Simulation summary

r2SCAN+rVV10 gives P$_{2}$WO$_{8}$ (C2/m) a unit-cell edge length a of 15.39 angstrom, a lattice constant b of 5.147 angstrom, a lattice constant c of 6.901 angstrom and a lattice angle β of the conventional cell of 102.6 deg. HSE06 hybrid DFT predicts that YCuSTe (P2$_{1}$/c) has a cell volume per atom of 21.6 Å3/atom. HISS gives the (110) surface of K$_{2}$MnHgCl$_{6}$ (P-1) (film thickness 3.6 Å) (remark: not the ground state) an electron affinity of 2.89 eV. HSE06 hybrid DFT gives Cd$_{3}$InGaO$_{6}$ (R3m) a theoretical width of the largest electronic gap close to E$_{F}$ of 1.544 eV and a theoretical energy gap between occupied and unoccupied states of 1.544 eV.